Simulation summary

We ran transition-state theory on rev-vdW-DF2//r2SCAN+rVV10 (no better than guessing on published processes) on the initial uptake of MoF6 with no inhibitor on bare Mo(110) against bare a-HfO2 (precursor at 10 Pa) (remark: this method missed its lab check on sticking probabilities; first steps on ideal surfaces, not a film's selectivity; one patch of a glass that a learned potential made; this approach missed its lab check on selectivity; uptake on Mo(110) may be too high; uptake on bare HfO2 may be too high) and found that its log10 of the uptake rate on Mo(110) over that on bare HfO2 (250 °C) is 0.0, its log10 of the uptake rate on Mo(110) over that on bare HfO2 (400 °C) is 0.0 and its log10 of the uptake rate on Mo(110) over that on bare HfO2 (550 °C) is 0.0.